First-principles data

SiGe₃N₄O₂ (space group P1, triclinic); B1WC; theoretical smallest direct gap 4.860 eV
ICl₃ (space group P1̄, triclinic), at 1.5 GPa; LDA (remark: doubtful); mean electron mass 0.53 m_e
thortveitite (Sc₂Si₂O₇); LDA (remark: doubtful: it includes the strain energy of another functional's geometry); energy of formation -3.56 eV/atom
Zn₂CuRu (space group R3̄m, rhombohedral); PBEsol; density of states within about 0.2 eV of the Fermi level 0.540 states/eV per atom; mean Fermi velocity 4.752 10⁵ m/s; energy relative to the P4/mmm structure 110.1 meV/atom
AlBN₂ (space group Pmm2, orthorhombic), at 2 GPa; rev-vdW-DF2; volume 10.3 Å³/atom
Zn₃Zr₂Hf (space group I4/mmm, tetragonal), I4/mmm ordering, 56% unlike pairs; r2SCAN; density of states within about 0.4 eV of the Fermi level 0.409 states/eV per atom; energy relative to the P4/mmm order 0.643 meV/atom
InAl₃S₄F₄ (space group P3m1, trigonal); LDA; mean electron mass 0.32 m_e
Co₃Pt₂Mn (space group C2/m, monoclinic), [010] axis strained uniaxially by +0.75%; HSE06 (remark: doubtful: the cell isn't fully relaxed); theoretical band gap 0.00 eV